First-principles data

Calculations on Ruddlesden-Popper Fe₂O₆Sr₃ (space group I4/mmm) with r2SCAN+U yield a formation energy of -2.5 eV atom⁻¹. Experiment gives it a formation enthalpy of -684.6 kcal/mol, or -2.699 eV/atom (298 K).
Calculations on tetragonal Bi₂Ca₈Na₂Pb₃ (space group I4/mmm) with GGA-PBE yield a formation energy of -0.5 eV atom⁻¹.
Calculations on orthorhombic BiBrO₂Sr (space group Cmcm) with vdW-DF3-opt2 yield a formation energy of -2.1 eV atom⁻¹.
With r2SCAN+rVV10, we obtain for orthorhombic Be₂CrN₄Zn (space group Pmn2₁) a formation energy of -0.7 eV atom⁻¹.
Calculations on tetragonal CrF₄Rb₂ (space group I4/mmm) with r2SCAN+U yield a formation energy of -2.9 eV atom⁻¹.
Calculations on orthorhombic Ba₂FeO₆Ta (space group Cmmm) with r2SCAN+U yield a formation energy of -3.0 eV atom⁻¹.
Calculations on NaVCl3 (space group Cmcm) with GGA-PBE yield a formation energy of -1.4 eV atom⁻¹.
Calculations on NaFe2F6 (space group Pc) with r2SCAN+U yield a formation energy of -2.7 eV atom⁻¹.
Calculations on LiMnFeCl6 (space group Pnn2) with r2SCAN+U yield a formation energy of -1.4 eV atom⁻¹.
With r2SCAN meta-GGA, we obtain for cubic GaReRu₂ (space group Fm3̄m) a formation energy of 0.0 eV atom⁻¹.
With r2SCAN meta-GGA, we obtain for hexagonal AlO₆SbSr₂ (space group P6₃mc) a formation energy of -2.7 eV atom⁻¹.
With r2SCAN+rVV10, we obtain for tetragonal AuCl₂K₃ (space group I4/mmm) a formation energy of -1.6 eV atom⁻¹.
Calculations on monoclinic CuFe₂KSe₄ (space group P2) with r2SCAN+rVV10 yield a formation energy of -0.6 eV atom⁻¹.
Calculations on tetragonal Cl₇CoKTa (space group P4₂/mmc) with r2SCAN+rVV10 yield a formation energy of -1.5 eV atom⁻¹.
Calculations on hexagonal O₇V₃ (space group P6₃/m) with r2SCAN+U yield a formation energy of -2.3 eV atom⁻¹. Measurements on O7V3 (C2/c) find a formation enthalpy of -2327.9 kJ/mol (298 K).
With GGA-PBE, we obtain for Li3C (space group Fm-3m) (no spin) a formation energy of 0.5 eV atom⁻¹.